{"formula": "orthorhombic sodium aurate", "sg": "Cmcm, orthorhombic", "case": "+2% [010] uniaxial strain", "xc": "r²SCAN", "electron effective mass [electron masses]": 0.76}